Computed values

When MnGaSi (I4/mmm) (+1% biaxial strain in the (001) plane) is calculated with DFT (r2SCAN) (remark: without LO-TO splitting), the highest-frequency Γ mode without LO–TO splitting is 476 cm-1. We ran DFT (r2SCAN) on Zn$_{3}$IrAu$_{2}$ (#123) (remark: without LO-TO splitting) and found that its highest-frequency Γ mode without LO–TO splitting is 203 cm-1. We ran MACE-MPA-0 (machine-learned potential) on WRu$_{4}$Al$_{3}$ (#139) (-1.5% [100] uniaxial strain) (remark: without LO-TO splitting) and found that its highest-frequency Γ mode without LO–TO splitting is 332 cm-1. When PdIn$_{2}$ (#140) (+1.6% (100) biaxial strain, out-of-plane dimension fixed) is calculated with MACE-MPA-0 (machine-learned potential) (remark: without LO-TO splitting), the highest-frequency Γ mode without LO–TO splitting is 166 cm-1. When ZrPd (#129) is calculated with PBEsol+SOC (remark: without LO-TO splitting), the highest-frequency Γ mode without LO–TO splitting is 211 cm-1. We ran DFT (r2SCAN) on V3IrPt2 (C2/m) (remark: without LO-TO splitting) and found that its highest-frequency Γ mode without LO–TO splitting is 258 cm-1. When Ta3AlC2 (P63/mmc) (+1.5% uniaxial strain along [1-100]) is calculated with DFT (r2SCAN) (remark: without LO-TO splitting), the highest-frequency Γ mode without LO–TO splitting is 692 cm-1. We ran PET-MAD-S 1.6 (machine-learned potential) on ordered Zn$_{0.25}$Hg$_{0.75}$Te (#38) (remark: without LO-TO splitting) and found that its highest-frequency Γ mode without LO–TO splitting is 163 cm-1. When GaAl4As3N2 (R3m) is calculated with PET-OMAD-S (machine-learned potential) (remark: without LO-TO splitting), the highest-frequency Γ mode without LO–TO splitting is 672 cm-1. We ran HSE06+D3(BJ) on VNO$_{2}$F$_{6}$ (#65) (at p = 4 GPa) (remark: without LO-TO splitting) and found that its highest-frequency Γ mode without LO–TO splitting is 2540 cm-1. When ordered LaRuGe$_{0.5}$Si$_{0.5}$ (#99) (at p = 2 GPa) is calculated with DFT (PBEsol) (remark: without LO-TO splitting), the highest-frequency Γ mode without LO–TO splitting is 355 cm-1. When AuRhF4 (Cmmm) (on the lattice of AgRhF4) is calculated with rVV10 (remark: without LO-TO splitting), the highest-frequency Γ mode without LO–TO splitting is 503 cm-1. When VCdI$_{4}$ (#12) is calculated with rVV10 (remark: without LO-TO splitting), the highest-frequency Γ mode without LO–TO splitting is 194 cm-1. When Nb$_{2}$CrMn (#225) (-2% [001] uniaxial strain) is calculated with DFT (r2SCAN) (remark: without LO-TO splitting), the highest-frequency Γ mode without LO–TO splitting is 280 cm-1. When NiCuAl (Cmcm) (-1.2% biaxial strain in the (010) plane) is calculated with PET-OMat-S (machine-learned potential) (remark: without LO-TO splitting), the highest-frequency Γ mode without LO–TO splitting is 349 cm-1. We ran r2SCAN+D3(BJ) on hexagonal close-packed argon (at p = 4 GPa) (remark: without LO-TO splitting) and found that its highest-frequency Γ mode without LO–TO splitting is 165 cm-1.